Simulation summary

GGA-PBE gives the InAlAsBi (11$\bar{2}$0) surface (R3m) (15.6 Å thick film) a surface energy of 0.40 J/m².
r²SCAN predicts that the PtNiSi$_2$ (1 0 0) surface (Pmn2$_1$) (5.3 Å thick film) (remark: doubtful: it includes the strain energy of another functional's geometry) has a surface energy of 1.68 J/m².